{"formula": "zirconium diboride (ZrB2)", "sg": "P6/mmm, hexagonal", "case": "Sn diffusing by the vacancy mechanism, substituting for Zr, as a complex with a vacant Zr site", "xc": "r2SCAN", "Bader charge on Sn in the most stable configuration [e]": 1.08, "μ(Sn) in the lowest-energy state [μ_B]": 0, "defect-induced volume change upon relaxation, lowest-energy state [Å³]": -1.9, "closest Sn-B contact in the lowest-energy structure [Å]": 2.45, "closest Sn-Zr contact in the lowest-energy structure [Å]": 3.00}
{"formula": "CuAu-I ordered In0.5Ga0.5As", "case": "Sn-vacancy pair (SnIn–VAs), In and Ga in alternate (001) planes (the real alloy is mostly random), charge 0, atom: Sn with 3 As at 2.66 to 2.73 Å and 1 In at 3.23 Å, part of the defect", "xc": "r2SCAN", "ground-state partial charge on tin from Bader analysis [e]": 0.53}
{"formula": "Sn_Ni in a-Ni55W45", "case": "unweighted average over sites", "xc": "r2SCAN", "remark": "a learned potential made the glass", "Bader charge on the Sn atom [e]": 0.14, "V_Bader(Sn) [Å³]": 15.6, "on-site magnetic moment of Sn [μ_B]": 0, "NN distance around Sn [Å]": 2.44}
{"formula": "hafnium nitride (HfN)", "sg": "Fm-3m, cubic", "case": "migration of the Sn interstitial", "xc": "r2SCAN", "Bader charge on Sn in the most stable configuration [e]": -0.72, "μ(Sn) in the lowest-energy state [μ_B]": 0, "defect-induced volume change upon relaxation, lowest-energy state [Å³]": 33.0, "closest Sn-N contact in the lowest-energy structure [Å]": 2.03, "closest Sn-Hf contact in the lowest-energy structure [Å]": 2.49}
{"formula": "Sn on W's site in amorphous W39Si23N38", "case": "mean over sites", "xc": "r2SCAN", "remark": "a learned potential made the glass", "Bader charge on the Sn atom [e]": 0.61, "V_Bader(Sn) [Å³]": 17.3, "on-site magnetic moment of Sn [μ_B]": 0, "NN distance around Sn [Å]": 2.27}
{"formula": "clean Cu(111) surface", "case": "Sn atom (in H2Sn; bonded to 2 H, and to 3 Cu of the surface) of reacted SnH4 (split into H2Sn (on Cu) and 2 × H (on Cu)), adsorbate coverage of 1.14 per nm²", "xc": "r²SCAN on r²SCAN+rVV10 geometries", "remark": "other products may be lower", "initial-state Bader charge of Sn (no core hole) [e]": 0.76, "atoms-in-molecules (AIM) charge on Sn with the core vacancy present and its charge counted [e]": 0.52, "screening electrons gained by the adsorbate with the core hole (Bader count, which overstates charge transfer)": 1.13}
{"formula": "cobalt disilicide (CoSi2)", "sg": "Fm-3m, cubic", "case": "one added atom of tin, on a Si site, having kicked out the Si atom", "xc": "r2SCAN", "Bader charge on Sn [e]": 0.53, "atomic magnetic moment of tin [μ_B]": 0, "trace of the relaxation volume tensor [Å³]": 21.8, "shortest Sn-Co interatomic distance [Å]": 2.41, "shortest Sn-Si interatomic distance [Å]": 2.53}
{"formula": "zirconium carbide (ZrC)", "sg": "Fm-3m, cubic", "case": "Sn diffusing by the vacancy mechanism, substituting for Zr, as a complex with a vacant Zr site", "xc": "r2SCAN", "Bader charge on Sn at the saddle point [e]": 1.04, "magnetic moment of Sn at the transition state [μ_B]": 0, "relaxation volume at the saddle point [Å³]": 6.6, "d_min(Sn-C) at the TS [Å]": 2.26}